Crystal, Symmetry, Method, Superconducting temperature by anisotropic Eliashberg theory [K]
ZrBeSi, P63/mmc, anisotropic Eliashberg theory in PBEsol, 0.0